Simulation summary

With HSE06 hybrid DFT, we obtain for nitrogen interstitial close to the amorphous Al2O3/amorphous InGaZn4O7 interface (1.7 Å into amorphous InGaZn4O7 from interface 1, bonded to 1 Al + 2 O at charge +3 and to 1 O + 3 Zn at charge -1) (remark: one site in one model; not converged with the cell's size; its depth differs with its charge; this method missed its lab check) an ε(+3/+2) − E_VBM, a-InGaZn4O7 of 1.24 eV, a conduction band minimum of amorphous InGaZn4O7 minus the (+3/+2) charge transition level of 1.23 eV, an ε(+3/+2) − E_VBM, a-Al2O3 of 1.05 eV and a conduction band minimum of amorphous Al2O3 minus the (+3/+2) charge transition level of 4.39 eV.
Calculations on oxygen interstitial close to the amorphous HfO2/amorphous InGaZn4O7 interface (site in a-InGaZn4O7 at 1.0 Å from interface no. 2, bound to 2 O in the +2 state and to 2 Hf plus 1 Zn in the -2 state) with r2SCAN meta-GGA (remark: one site in one model; the glass itself may hold the carrier; the defect moves or rebonds away from this site; the same calculation in HSE06 missed its lab check) yield an ε(+2/0) − E_VBM, a-InGaZn4O7 of 0.15 eV.